When α-GeTe (space group R3m) is calculated with revPBE, the elastic constant C33 is 24.9 GPa, the elastic constant C44 is 19.4 GPa and the elastic constant C66 is 30.7 GPa.